CdF$_2$ in its bulk form [Fm-3m], etch reaction CdF2(s) + 2 H2(g) → CdH2(g) + 2 HF(g) / r2SCAN+rVV10 / net reaction energy per atom removed: 3.78 eV
AuAl$_2$ [#225], freestanding nanowire (growth direction [100], diameter 0.83 nm), 18 atoms per unit cell, composition Al$_{12}$Au$_6$ / PBEsol on rescaled r2SCAN geometries / density of states at the Fermi level: 0.480 states/(eV atom)
isolated slab with 6 metal-atom layers built from bulk ferroelectric Pca21 Hf$_{0.5}$Zr$_{0.5}$O$_2$ in the (100) orientation, polarization on c, alternating Hf and Zr layers, (1×2) cell, bare surfaces, 1 Ca-for-Hf substitution and 1 O vacancy per 51 Å² cell, dopants in the middle layers / r2SCAN on r2SCAN+rVV10 geometries (remark: not checked against measurements; the doped film is only metastable; includes a rearrangement of a face) / Ca solution energy with rock-salt CaO as the Ca source and monoclinic HfO$_2$ as the sink: 1.190 eV per Ca
reconstructed (101) surface of α-cristobalite SiO$_2$ with NH$_2$, with 2.5 HF per nm² adsorbed, surface area of 1.63 nm² per cell / rev-vdW-DF2//r2SCAN+rVV10 (remark: the surface is metastable, as it has a lower form) / vacuum level offset between the modified and unmodified surfaces (modified minus unmodified), referenced to the bulk-like region of the slab: 0.85 eV
oxidation of the Si-Si linkage in SiH(SiH$_3$)$_2$-SiH$_3$ (a molecular model of silicon) in aqueous media with H$_2$O$_2$ as the oxidant, +1 explicit H2O, [etchant] = 1 M, multi-step oxidation mechanism / DLPNO-CCSD(T)/CBS//B3LYP-D4 plus ωB97M-V/SMD solvation (remark: this method missed its lab check; the change with temperature is unreliable) / per-bond log10 TST rate (rate in s⁻¹) for 1 M etchant at T = 80 °C: -11.2
β-Si3N4 [P63/m], P on N's site, 6h N site, charge -2, P relaxed off the site, no free-carrier scattering, 1e20 defects/cm³ / r2SCAN + T-matrix and Boltzmann transport (remark: this method missed its lab check on dopants that give free carriers; the defect's scattering is probably a little low; this method makes the pure crystal's conductivity far too high) / defect contribution to the mean phonon scattering rate at 2 THz: 0.81 ns⁻¹ / defect contribution to the mean phonon scattering rate at 3 THz: 11 ns⁻¹ / defect contribution to the mean phonon scattering rate at 4 THz: 62 ns⁻¹ / defect contribution to the mean phonon scattering rate at 6 THz: 200 ns⁻¹ / defect contribution to the mean phonon scattering rate at 8 THz: 210 ns⁻¹ / defect contribution to the mean phonon scattering rate at 12 THz: 200 ns⁻¹
periclase (MgO), boron replacing magnesium neighboring scandium replacing magnesium ($\mathrm{B_{Mg}}$–$\mathrm{Sc_{Mg}}$), charge -1, spin 1/2, about Cs symmetry, nucleus: O with 5 Mg at 1.96 to 2.06 Å, 2.73 Å from the atom with the most spin, mean of 2 alike / DD-PBE0 on HSE06 geometries / ¹⁷O isotropic hyperfine coupling constant: -39.2 MHz / ¹⁷O dipolar hyperfine coupling T (A∥ = a$_{iso}$ + 2T): -4.67 MHz / ¹⁷O NQCC: 1.56 MHz / net unpaired spin inside the atomic Voronoi polyhedron: 0.039 electrons
amorphous In-Ga-Zn oxide (In:Ga:Zn = 3:2:1), O atom (bonded to 2 In and 1 Ga at 1.88 to 2.20 Å), defect-free, quenched sample 5 / LAK on r2SCAN geometries (remark: such values missed their lab check; a learned potential made the glass) / ¹⁷O quadrupole coupling C_Q (eQV_zz/h): 4.39 MHz
GeO$_2$ in the amorphous state, one H2 molecule / rev-vdW-DF2 on r2SCAN+rVV10 geometries (remark: not checked against measurements; a learned potential made the glass) / E(host + gas) − E(host) − E(free gas) at the most stable site (median of 5 cells): -0.13 eV
pristine Ru(0001), band of the Co-C stretch of C bonded to Co, O and three Ru (one mode per cell) at the reacting site after the step CoCp(CO)2 → Co(C5H5)(CO)* + CO*, in-plane cell area of 1.0 nm² / DFT-PBEsol (remark: such values missed their lab check in r2SCAN+rVV10; the product may have lower forms) / band position (harmonic approximation): 567 cm^-1
reaction Ir(hfac)(CO)2* + O* → Ir(CO)2* + CF3C(O)2CHC(CF3)O* on Ir(211) precovered with 5.5 O per nm², 1.82 nm² cell, hfac: hexafluoroacetylacetonate / harmonic transition-state theory on r2SCAN+rVV10//rev-vdW-DF2 (remark: the same calculation in rev-vdW-DF2 missed its lab check on clean surfaces' barriers; the layer rearranges into a higher form than its reference, and a lower one may exist; the barrier may be too high, as the path starts above the reactants' lowest state; the search may have missed a lower arrangement of the layer; the barrier may be too low, as DFT didn't follow the whole path; DFT didn't follow the whole path; may be too fast, as any rise to the separated fragments isn't counted) / log10(k$_f$/s⁻¹) at 200 °C, per site at unit coverages: -0.9 / log10(k$_f$/s⁻¹) at 300 °C, per site at unit coverages: 1.6 / log10(k$_f$/s⁻¹) at 400 °C, per site at unit coverages: 3.4
m-HfO$_2$, lanthanum replacing hafnium neighboring copper in an interstitial position ($\mathrm{La_{Hf}}$–$\mathrm{Cu_{i}}$), total magnetization (μB): 1 for q = -1, 0 for q = -2 / DFT-HSE06 (remark: one charge is never the lowest (negative U)) / ΔQ in the one-dimensional configuration coordinate diagram (-1/-2): 2.62 amu^½ Å / largest single-atom relaxation between charge states -1 and -2: 0.17 Å